Calculated properties

The initial uptake of bis(ethylcyclopentadienyl)ruthenium after the inhibitor acetic acid (100 Pa; a full layer wherever it stays) on TiN(111), with a full layer of O in the places of the next N, and H on one O in three versus methylated amorphous SiO2 (a model of SiOCH), with 2.8 Si-CH3 and 1.4 OH per nm² (P_prec = 10 Pa) was studied in transition-state theory on rev-vdW-DF2//r2SCAN+rVV10 (no better than guessing on published processes) (remark: this method missed its lab check on sticking probabilities; first steps on ideal surfaces, not a film's selectivity; one patch of a glass that a learned potential made; the slab may have a lower form; this approach missed its lab check on selectivity; uptake on oxidised TiN is rough), where its log₁₀ of the uptake-rate ratio of oxidized TiN to SiOCH at 150 °C equals 11.1, its log₁₀ of the uptake-rate ratio of oxidized TiN to SiOCH at 250 °C equals 8.0 and its log₁₀ of the uptake-rate ratio of oxidized TiN to SiOCH at 350 °C equals 6.0.